Q: What does HSEsol give for a two-dimensional crystal of ScPoBr (Pmmn) (thickness 1 layer)?
A: The theoretical minimum vertical band gap is 1.109 eV.

Task: estimate the HSE12s result for the (010) surface of In3PSb2 (Cm) (20.1 Å film).
Answer: theoretical minimum vertical band gap 0.801 eV

Task: estimate the HSEsol result for a Cs2SnCl4Br2(100) slab (I4/mmm) (film thickness 3.8 Å).
Answer: theoretical minimum vertical band gap 3.897 eV

Q: What does r²SCAN+D3(BJ)-ATM give for a sheet of InGaS2Se (Cmc21) (1 layer)?
A: The theoretical minimum vertical band gap is 2.593 eV.

Task: estimate the r2SCAN result for a TlCdSbCl6(11-20) slab (P312) (film thickness 3.4 Å).
Answer: theoretical minimum vertical band gap 2.635 eV

Task: estimate the GW (G₀W₀@PBEsol) result for a B2NP(100) slab (Pmn2_1) (film thickness 10.0 Å).
Answer: theoretical minimum vertical band gap 3.019 eV

Q: What does HSE06 give for Pb4AsI5 (C2/m)?
A: The theoretical minimum vertical band gap is 1.265 eV.

Task: estimate the SG4 result for ZrGeSSe3 (Cmc2_1).
Answer: theoretical minimum vertical band gap 0.705 eV